Calculated properties

crystal  symmetry  case  functional  αL(300 K) from MD with a universal MLIP [10⁻⁶/K]
Nb4 Si1 Sn2 Ti1  I4/mcm, No. 140  temperature: 1600  PET-MAD, by classical dynamics at 300 K  9.2
calcium magnesium disilicate (CaMgSi2O6)  P-1, No. 2  temperature: 1200  PET-MAD, by classical dynamics at 300 K  9.3